Calculated properties

According to RPBE, Mn at a Sc site of the [1-10] Σ3 (112) symmetric tilt grain boundary in ordered L1_2 Al3Sc (solute concentration at the boundary of 1 atom/1.64 nm²) (remark: not checked against measurements) has a lowest segregation energy, referenced to a substitutional site in bulk Al3Sc (negative values favour segregation) of -0.80 eV.